Calculations on the gas-phase dissociation InHMe2 → InHMe + CH3 with PBE0-D3(BJ)//ωB97X-D3(BJ) (remark: not checked against measurements) yield a dissociation energy at 0 K of 2.62 eV. Calculations on the gas-phase dissociation InCl(OH)2 → InCl(OH) + OH with CCSD(T)//ωB97X-D3(BJ) (remark: not checked against measurements) yield a dissociation energy at 0 K of 3.59 eV. With PBE0-D3(BJ)//ωB97X-D3(BJ), we obtain for the gas-phase dissociation Nb(NtBu)F3 → NbF3 + NtBu (remark: not checked against measurements; a ground state's spin is unsure) a dissociation energy at 0 K of 5.52 eV. With ωB97M-V//ωB97X-D3(BJ), we obtain for the removal of one fluorine atom from an isolated PF₅ molecule to leave PF₄ (remark: not checked against measurements) a dissociation energy at 0 K of 5.57 eV. With CCSD(T)//ωB97X-D3(BJ), we obtain for the removal of one iodine atom from an isolated WOI₂ molecule to leave WOI (remark: not checked against measurements; some of this molecule's thresholds have a large triples correction) a dissociation energy at 0 K of 3.29 eV. Calculations on the gas-phase dissociation GeCl2(NMe3) → GeCl(NMe3) + Cl with PBE0-D3(BJ)//ωB97X-D3(BJ) (remark: not checked against measurements) yield a dissociation energy at 0 K of 4.14 eV. With PBE0-D3(BJ)//ωB97X-D3(BJ), we obtain for the gas-phase dissociation GaMe2(CH2SiMe3) → GaMe2 + CH2SiMe3 (remark: not checked against measurements) a dissociation energy at 0 K of 3.20 eV. With B2GP-PLYP-D3(BJ)//ωB97X-D3(BJ), we obtain for the removal of one fluorine atom from an isolated OsO₃F₂ molecule to leave OsO₃F (remark: not checked against measurements) a dissociation energy at 0 K of 3.54 eV.